First-principles data

[harmonic transition-state theory on RPBE//rev-vdW-DF2] surface reaction cyclo[CH2CHCHCHCHCH](ads) → C6H6(ads) + H(ads) on W(110): base-10 logarithm of the forward reaction rate constant in s⁻¹ at 200 °C = 12.9, base-10 logarithm of the forward reaction rate constant in s⁻¹ at 300 °C = 12.9, base-10 logarithm of the forward reaction rate constant in s⁻¹ at 400 °C = 13.0, log10(k_rev/s⁻¹) at 300 °C, per site at unit coverages = 4.4